substitutional Ta on the Al site at the Σ3 (111)[1-10] symmetric tilt grain boundary of CsCl-type RhAl, 1 solute atom per 0.61 nm² / PBEsol (remark: not checked against measurements) / solute segregation energy to the energetically preferred site from a substitutional site in bulk RhAl (negative if bound): -0.41 eV